Calculated properties

Compound & Space group & System & Theory & Workfunction [eV] & observed \\
\hline
(001) orthorhombic platinum silicide surface & Pnma & 8.9 Å thick & GGA-PBEsol & 4.85 & PtSi (Pnma): work function = 4.97 eV \\
cadmium selenide (CdSe) & - & slab model of the (110) surface, ~8 Å thick, outermost Se replaced by Te & PBE+SOC & 4.48 & - \\